According to rev-vdW-DF2//r2SCAN+rVV10, the reaction GeH4(g) + NH2* → NH(GeH3)* + H2(g) (exchange with a surface group; the two bonds swap partners) at a surface In atom on InN(0001) with co-adsorbed H on surrounding sites (H on 3 of every 4 surface atoms, including a neighbouring In, 1.30 nm² slab cell) (remark: not checked against measurements; a lower path may exist; the saddle may be that of another motion; the surface rearranged as it relaxed) has a ΔE‡ (from an intermediate) of 1.30 eV, a ΔE‡ measured from the infinitely separated reactants of 0.56 eV and an E$_{a}$,rev (from an intermediate) of 1.01 eV.
According to r2SCAN on r2SCAN+rVV10 geometries, the reaction Si-Si + HCl → Si-Cl + H-Si of one molecule with one Si-Si bond in a-SiO_x with x = 1.5 (simulation cell: Si$_{44}$O$_{66}$) (reaction at the bond whose TS lies lowest of those examined) (remark: barely checked against measurements; the glass is a bond-switching model; probably about 0.2 eV too low, to judge by coupled cluster on molecules) has a ΔE‡ relative to the molecule's lowest minimum beside the bond of 1.13 eV.
According to RPBE//r2SCAN+rVV10, the etch step (*Ge)(*GeH)2Ge• + BCl3(g) → (*Ge)(*GeH)2GeCl + BCl2(g) (the dangling bond taking Cl from BCl3) on H-covered Ge(110) with one adatom bound to each topmost Ge (1.36 nm² supercell) (remark: r2SCAN+rVV10 missed its lab check on barriers; semilocal DFT tends to lower or remove radicals' barriers) has a reaction barrier measured from the adsorbed initial state of 1.48 eV, a transition-state energy minus the sum of the isolated reactant energies of 1.68 eV and a ΔE$_{overall}$ (maximum of later-state minus earlier-state energy, incl. desorption) of 1.68 eV.
According to HSE06-D3(BJ)//r2SCAN+rVV10, the etch step *Mg + *OH + HCl(g) + H2O(g) → *Mg-Cl + H2O(g) + H2O(g) (HCl turning OH into H2O, with H2O as the proton's relay) on hydroxylated MgO (111) at a bridging-OH coverage of 13.1 per square nanometre (0.91 nm² supercell) (remark: not checked against measurements; a higher saddle may lie on the way; a lower path may exist; the saddle covers only a later part of the step; the saddle may be that of another motion) has a kinetic barrier relative to an intermediate state of 0.87 eV, a transition-state energy minus the sum of the isolated reactant energies of -1.02 eV and a ΔE$_{overall}$ (maximum of later-state minus earlier-state energy, incl. desorption) of 1.34 eV.
At the HSE06-D3(BJ)//r2SCAN+rVV10 level, the ligand transfer O* + CH3COCl → O-CO(CH3)* + Cl*, which hands Cl to a top Mo atom (originally bonded to 6 O) on bare α-MoO3(010) (1.29 nm² cell) (remark: not checked against measurements; the slab may be too thin) shows a reaction barrier with respect to the adsorbed reactant of 1.49 eV, a relative energy of the transition state, with the separated reactants as zero of 1.14 eV, a barrier height for the reverse reaction of 0.65 eV and an overall activation energy, taken as the largest climb from any state to a later one of 1.49 eV.
At the RPBE//r2SCAN+rVV10 level, the reaction O-TaCl4* + H2O → O-TaCl3(OH)* + HCl (co-reactant's ligand exchange; following O-H* + TaCl5 → O-TaCl4* + HCl; the grafted Ta is bonded to one O of the surface; one surface proton has also moved) on amorphous Ta$_{2}$O$_{5}$ with a surface OH density of 4.7 nm⁻² (1.27 nm² surface cell) (remark: r2SCAN+rVV10 missed its lab check on barriers; one patch of a glass that a learned potential made; the barrier may be largely the molecule's release from another site; the reference surface relaxed to a lower form) shows a ΔE‡ relative to the adsorbed reactants of 0.59 eV, an energy of the activated complex with the isolated reactants taken as zero of 0.20 eV, an activation barrier for the reverse reaction, starting from the adsorbed products of 0.19 eV and an effective activation barrier E$_{eff}$ (maximum height of any state above any preceding state, desorption included) of 0.68 eV.
At the HSE06-D3(BJ)//r2SCAN+rVV10 with a CCSD(T) cluster correction level, the etch step (*O)3SiF + CF2(g) → (*O)2SiF-CF2-*O (CF2 inserting into the Si-O back bond) on amorphous SiO$_{2}$ with a surface OH density of 4.1 nm⁻² (one Si whose initial neighbour distances are F 1.58, O 1.60, O 1.61, O 1.63 Å, with the 1.60 Å bond the one that breaks, in a 1.45 nm² cell) (remark: r2SCAN+rVV10 missed its lab check on barriers; one patch of a glass that a learned potential made; one site of one small amorphous model; the reference surface relaxed to a lower form; the surface is metastable, as it has a lower form) shows a reaction barrier measured from the adsorbed initial state of 0.90 eV, a transition-state energy minus the sum of the isolated reactant energies of 0.78 eV, a backward barrier of 0.89 eV and an effective barrier (largest energy rise from an earlier to a later state along the pathway) of 0.90 eV.
At the RPBE//r2SCAN+rVV10 level, the etch step (*Ge)GeF3 → *GeF + GeF2(g) (GeF2 leaving; once the site has reacted with 2 F2) on Si0.5Ge0.5(100)-(2×1), with one F on each dimer atom (1.22 nm² cell) (remark: r2SCAN+rVV10 missed its lab check on barriers; one random arrangement of the alloy; other bonds change too) shows a forward activation energy of 0.80 eV, a reverse activation barrier relative to an intermediate of 0.66 eV and a max_(i<j) (E$_{j}$ − E$_{i}$) along the reaction path, including desorption of 0.80 eV.
According to rev-vdW-DF2//r2SCAN+rVV10, the etch step CF4(g) → CF3 (on 1 Ni) + F (on 3 Ni) (CF4 breaking its C-F bond) on adsorbate-free Ni(111) (surface unit cell of 0.83 nm²) (remark: not checked against measurements) has a reaction barrier with respect to the adsorbed reactant of 1.68 eV, a relative energy of the transition state, with the separated reactants as zero of 1.55 eV, a barrier height for the reverse reaction of 1.78 eV and an overall activation energy, taken as the largest climb from any state to a later one of 1.68 eV.
At the HSE06-D3(BJ)//r2SCAN+rVV10 level, the etch step *TiF2 + HF(g) → *TiF2-F + H (on 1 O) (HF splitting its H-F bond) on anatase TiO$_{2}$(101), fluorinated, with 5.2 terminal F and 5.2 bridging F nm⁻² (1.16 nm² supercell) (remark: not checked against measurements) shows a reaction barrier measured from the adsorbed initial state of 1.34 eV, a transition-state energy minus the sum of the isolated reactant energies of 1.13 eV and a backward barrier of 0.43 eV.
At the HSE06-D3(BJ)//r2SCAN+rVV10 level, the reaction AsH3(g) → AsH2* + H* (dissociative adsorption; AsH2 goes to the In atom and H to the As atom) at a threefold atom at the trench's edge and the dimer atom that it bears (bare In and bare As) on adsorbate-free InAs(001)-β2(2×4) (surface cell area 2.96 nm²) (remark: r2SCAN+rVV10 missed its lab check on barriers) shows an activation energy with respect to the adsorbed reactant of 1.09 eV, a ΔE‡ measured from the infinitely separated reactants of 0.35 eV and a reverse activation barrier E$_{a}$(rev) of 1.40 eV.
At the r2SCAN+rVV10 level, the etch step *GaF + HF(g) → *GaF-F + H (on 1 As) (HF splitting its H-F bond; once the site has reacted with 1 HF) on bare In$_{0.5}$Ga$_{0.5}$As(110) slab (1.46 nm² supercell) (remark: not checked against measurements; a higher saddle may lie on the way; the alloy is an ordered stand-in) shows a reaction barrier measured from the adsorbed initial state of 1.11 eV, a transition-state energy minus the sum of the isolated reactant energies of 0.00 eV and a backward barrier of 0.30 eV.
At the r2SCAN+rVV10 level, the reaction H2O → OH* + H* (dissociative adsorption) on clean (0001) surface of Ti (surface cell area 1.19 nm²) (remark: this method missed its lab check on barriers; r2SCAN+rVV10's magnetism here may be an artefact) shows an activation energy with respect to the adsorbed reactant of 0.17 eV, a ΔE‡ measured from the infinitely separated reactants of -0.53 eV and a reverse activation barrier E$_{a}$(rev) of 2.98 eV.
At the rev-vdW-DF2//r2SCAN+rVV10 level, the reaction NH3(g) → NH2* + H* (dissociative adsorption) at the two atoms of one dimer (bare Si and bare Si) on 3C-SiC(001) (2×1), H-covered apart from the site (surface cell area 1.52 nm²) (remark: r2SCAN+rVV10 missed its lab check on barriers) shows an activation energy with respect to the adsorbed reactant of 0.79 eV, a ΔE‡ measured from the infinitely separated reactants of -0.80 eV and a reverse activation barrier E$_{a}$(rev) of 2.35 eV.
According to RPBE//r2SCAN+rVV10, the etch step *WF4 + *F → WF5(g) (the W is an adatom, and takes F from the terrace) on W(110) bearing 3.5 terrace F per nm² (surface unit cell of 1.13 nm²) (remark: not checked against measurements; the reference surface isn't in its lowest form; the surface rearranged as it relaxed) has a ΔE‡ from an intermediate of 0.93 eV and a reverse activation barrier relative to the adsorbed products of 0.21 eV.
At the r2SCAN+rVV10 level, the reaction AsH2C(CH3)3(g) + Cl* → AsHC(CH3)3* + HCl(g) (exchange with a surface group; the molecule's H atom bonds to the surface group's Cl atom, and the rest of the molecule stays on the surface) at a surface Ga atom on otherwise clean GaAs(001) with the c(4×4)α reconstruction (one neighbouring As carries H, the dimer sits mid-block, 1.28 nm² cell) (remark: not checked against measurements; the barrier may be largely the molecule's release from another site) shows an activation energy with respect to the adsorbed reactant of 1.72 eV and a ΔE‡ measured from the infinitely separated reactants of 0.61 eV.
According to rev-vdW-DF2//r2SCAN+rVV10, the reaction SiCl4(g) → SiCl3* + Cl* (dissociative adsorption) at two top atoms that face each other across a trough (bare Si and bare Si) on otherwise H-covered Si(110) (1.25 nm² cell) (remark: r2SCAN+rVV10 missed its lab check on barriers) has an activation energy with respect to the adsorbed reactant of 0.37 eV, a ΔE‡ measured from the infinitely separated reactants of 0.05 eV, a reverse activation barrier E$_{a}$(rev) of 2.33 eV and an overall reaction barrier, maximum energy rise from any state to a subsequent state of 0.37 eV.
At the rev-vdW-DF2 on r2SCAN+rVV10 geometries level, the reaction Si-H + HCl → Si-Cl + H2 of one molecule with one Si-H bond in H$_{12}$Si$_{108}$ model of a-Si:H with 10% H (one 1.5 Å Si–H bond chosen for a low-energy product, attacked Si bonded to 1 H and 3 Si, leaving H bonded to 1 Si) (remark: barely checked against measurements; a learned potential made the glass; probably about 0.2 eV too low, to judge by coupled cluster on molecules) shows a ΔE‡ relative to the molecule's lowest minimum beside the bond of 0.72 eV.
According to PBE0-D3(BJ) on r2SCAN+rVV10 geometries, the reaction Si-O + H2S → Si-SH + H-O of one molecule with one Si-O bond in amorphous HfSiO4 (at one 1.61 Å bond picked for a low transition state and for a low product, with the attacked Si bonded to 4 O, and the leaving O to 1 Si and 1 Hf at an angle of 137° to the bond) (remark: barely checked against measurements; a learned potential made the glass; other bonds change too; probably about 0.2 eV too low, to judge by coupled cluster on molecules; the search is unsure in glasses with a metal; the highest of 2 saddles; includes the molecule's move from another atom, where it may react more easily; the attacked bond doesn't fully break; a higher saddle may lie on the way) has a ΔE‡ relative to the molecule's lowest minimum beside the bond of 0.60 eV.
At the RPBE//r2SCAN+rVV10 level, the etch step (*N)Si(OH)3 + H2O(g) + H2O(g) → *NH + H2O(g) + Si(OH)4(g) (H2O breaking the last Si-N back bond, with a second H2O as the proton's relay; once the site has reacted with 2 H2O) on amorphous Si3N4 with 4.3 NH2 and 4.3 NH per nm² (at the Si that starts bonded to O at 1.62, O at 1.64, O at 1.64 and N at 1.75 Å, whose 1.75 Å bond breaks, 1.16 nm² cell) (remark: r2SCAN+rVV10 missed its lab check on barriers; a higher saddle may lie on the way; a lower path may exist; its edge-sharing tetrahedra may be unusually reactive; one patch of a glass that a learned potential made; one site of one small amorphous model; the surface is metastable, as it has a lower form) shows a reaction barrier measured from the adsorbed initial state of 2.64 eV, a transition-state energy minus the sum of the isolated reactant energies of 2.19 eV and an E$_{a}$,rev (from adsorbed products) of 3.33 eV.
According to HSE06-D3(BJ)//r2SCAN+rVV10, the etch step *Al + *OH + HCl(g) → *Al-Cl + H2O(g) (HCl turning OH into H2O) on AlN(0001), with OH on three in four of the top Al atoms and H2O on the rest (1.00 nm² cell) (remark: not checked against measurements; a higher saddle may lie on the way; other bonds change too; the polar slab has an unscreened field; the saddle covers only a later part of the step; the saddle may be that of another motion; the surface is metastable, as it has a lower form) has a reaction barrier relative to the initial structure of the pathway of 0.51 eV and a transition-state energy minus the sum of the isolated reactant energies of -0.38 eV.
At the rev-vdW-DF2//r2SCAN+rVV10 level, the reaction AsH2C(CH3)3(g) + Cl* → AsHC(CH3)3* + HCl(g) (exchange with a surface group; the molecule's H atom bonds to the surface group's Cl atom, and the rest of the molecule stays on the surface) at a surface In atom on otherwise clean (110)-oriented InP surface (H* on an P next to the site, 1.47 nm² cell) (remark: not checked against measurements; no saddle was found) shows an activation energy with respect to the adsorbed reactant of 1.51 eV.
According to rev-vdW-DF2//r2SCAN+rVV10, the etch step *InF3 + HF(g) → *InF3-F + H (on 1 O) (HF splitting its H-F bond) on fluorinated bixbyite-phase In$_{2}$O$_{3}$(111), surface F density 10.1 nm⁻² (at a site with one In that starts bonded to O at 2.09, O at 2.17, O at 2.29, F at 2.11, F at 2.16 and F at 2.24 Å, 1.78 nm² cell) (remark: not checked against measurements; a barrierless path may exist; a higher saddle may lie on the way; a lower path may exist; a surface atom is also pulled from its site; the surface has many forms, and lower ones may exist) has a reaction barrier measured from the adsorbed initial state of 1.20 eV, a transition-state energy minus the sum of the isolated reactant energies of 0.38 eV and a backward barrier of 0.52 eV.
According to HSE06-D3(BJ)//r2SCAN+rVV10, the ligand transfer Cl* + SiI(CH3)3 → I* + SiCl(CH3)3, which hands I to a top Hf atom (originally bonded to 4 O and 3 Cl) on chlorinated monoclinic HfO$_{2}$($\bar{1}$11) surface at a Cl coverage of 9.2 nm⁻² (surface unit cell of 1.31 nm²) (remark: r2SCAN+rVV10 missed its lab check on barriers; a lower path may exist; includes the strain of a crowded layer) has a reaction barrier with respect to the adsorbed reactant of 2.10 eV and a relative energy of the transition state, with the separated reactants as zero of 1.50 eV.
According to rev-vdW-DF2//r2SCAN+rVV10, the ligand transfer F* + Sn(CH3)4 → CH3* + SnF(CH3)3, which hands CH3 to a top Li atom (originally bonded to 5 F) on (100) LiF surface (surface unit cell of 1.18 nm²) (remark: r2SCAN+rVV10 missed its lab check on barriers; a lower path may exist) has a reaction barrier with respect to the adsorbed reactant of 2.69 eV, a relative energy of the transition state, with the separated reactants as zero of 2.40 eV, a reverse activation barrier relative to the adsorbed products of 0.33 eV and a max_(i<j) (E$_{j}$ − E$_{i}$) along the reaction path, including desorption of 2.75 eV.
At the r2SCAN+rVV10 level, the ligand transfer F* + SiHCl(CH3)2 → Cl* + SiHF(CH3)2, which hands Cl to a top Zr atom (originally bonded to 6 F) on amorphous ZrF4 (1.39 nm² cell) (remark: this method missed its lab check on barriers; one site of one small amorphous model) shows a reaction barrier with respect to the adsorbed reactant of 0.74 eV, a relative energy of the transition state, with the separated reactants as zero of 0.01 eV, a reverse activation barrier relative to the adsorbed products of 0.89 eV and a max_(i<j) (E$_{j}$ − E$_{i}$) along the reaction path, including desorption of 0.75 eV.
At the r2SCAN+rVV10 level, the etch step (*Cl)2(*O)2(*OH)3YCl → the surface without it + YCl3(g) (YCl3 leaving; once the site has reacted with 3 HCl) on bixbyite-structured Y$_{2}$O$_{3}$ (111) surface without adsorbates (1.94 nm² supercell) (remark: not checked against measurements; it's only for a move to another site; the saddle may be that of another motion) shows an activation energy barrier of 2.29 eV, an E$_{a}$,rev (from adsorbed products) of 0.59 eV and a ΔE$_{overall}$ (maximum of later-state minus earlier-state energy, incl. desorption) of 5.58 eV.
According to rev-vdW-DF2 on r2SCAN+rVV10 geometries, the reaction Si-O + HBr → Si-Br + H-O of one molecule with one Si-O bond in a-SiO_x with x = 1.75 (simulation cell: Si$_{40}$O$_{70}$) (reaction at the bond whose TS lies lowest of those examined) (remark: barely checked against measurements; the glass is a bond-switching model; probably about 0.2 eV too low, to judge by coupled cluster on molecules) has a ΔE‡ relative to the molecule's lowest minimum beside the bond of 0.38 eV.
According to rev-vdW-DF2//r2SCAN+rVV10, the etch step *LaBr2 + HBr(g) → *LaBr2-Br + H (on 1 O), where Br is shared with La (HBr splitting its H-Br bond; once the site has reacted with 2 HBr) on bare hexagonal La$_{2}$O$_{3}$(0001) (1.20 nm² supercell) (remark: not checked against measurements; a barrierless path may exist; a lower path may exist; the saddle may be that of another motion) has a reaction barrier measured from the adsorbed initial state of 0.03 eV, a transition-state energy minus the sum of the isolated reactant energies of -0.30 eV and a backward barrier of 1.73 eV.
According to r2SCAN on r2SCAN+rVV10 geometries, the reaction W-O + H2S → W-SH + H-O of one molecule with one W-O bond in vitreous WO$_{3}$ (single typical site: bond length 2.02 Å, W under attack with 5 O neighbors, departing O with 2 W neighbors and a bond angle of 170°) (remark: barely checked against measurements; a learned potential made the glass; other bonds change too; its cells are open ones, with large voids; probably about 0.2 eV too low, to judge by coupled cluster on molecules; the search is unsure in glasses with a metal; the attacked bond doesn't fully break) has a ΔE‡ relative to the molecule's lowest minimum beside the bond of 1.17 eV.
At the RPBE//r2SCAN+rVV10 level, the reaction F* + H* → HF(g) (recombinative desorption) at two neighbouring top atoms (Ge-F and Sn-H) on otherwise H-covered Ge(111) (1.25 nm² cell) (remark: r2SCAN+rVV10 missed its lab check on barriers) shows an activation energy barrier (E$_{a}$) of 1.36 eV, an E$_{a}$,rev (from adsorbed products) of 0.46 eV and a ΔE‡_overall, largest rise from any state to a subsequent one, desorption step included of 1.36 eV.
According to HSE06-D3(BJ)//r2SCAN+rVV10, the reaction CH3* + H* → CH4(g) (recombinative desorption) at two bonded surface atoms (Al-CH3 and As-H) on otherwise clean GaAs(110) (1.35 nm² cell) (remark: r2SCAN+rVV10 missed its lab check on barriers; a higher saddle may lie on the way) has an activation energy barrier (E$_{a}$) of 1.50 eV and an E$_{a}$,rev (from adsorbed products) of 1.58 eV.